Calculated properties

| crystal | symmetry | system | method | remark | result |
|---|---|---|---|---|---|
| TiTaN2 | P3m1, trigonal | +2.4% biaxial strain in (0001), no Poisson relaxation | DFT-PBEsol | - | DOS within ~0.2 eV of EF 0.692 states/eV per atom; avg. Fermi velocity vF 2.802 10⁵ m/s; E_strained − E_unstrained 18.20 meV atom⁻¹; avg. in-plane stress (+ = tension) 9.992 GPa |
| ZrTi4N5 | C2/m, monoclinic | - | DFT (LDA) | - | DOS within ~0.2 eV of EF 0.401 states/eV per atom |
| Nb3Mo3AgAl | Pmm2, orthorhombic | uniaxial [010] strain of -1.2% | DFT-r2SCAN | - | DOS within ~0.2 eV of EF 1.020 states/eV per atom; E_strained − E_unstrained 2.378 meV atom⁻¹; axial stress under uniaxial loading (tensile positive) -3.639 GPa |
| VSiCSn | P3m1 | - | DFT-PBE | - | DOS within ~0.2 eV of EF 0.507 states/eV per atom; avg. Fermi velocity vF 2.613 10⁵ m/s; spin polarization P close to the Fermi level 54.97 %; largest on-site spin moment 2.818 μB |
| GaSbSe3 | - | isolated sheet, isotropic in-plane strain of +2% | DFT-PBE | doubtful | DOS within ~0.2 eV of EF 0.247 states/eV per atom |
| Co4Ni3Cu | Pmmm, orthorhombic | - | DFT-r2SCAN | - | DOS within ~0.2 eV of EF 0.687 states/eV per atom; spin polarization P close to the Fermi level -60.04 %; largest on-site spin moment 1.942 μB |
| InSbO2S2 | Cmmm, orthorhombic | - | AM05 | doubtful | DOS within ~0.2 eV of EF 0.056 states/eV per atom |
| BaNi2Ge2 | I4/mmm, tetragonal | - | DFT-PBE | - | DOS within ~0.2 eV of EF 0.618 states/eV per atom |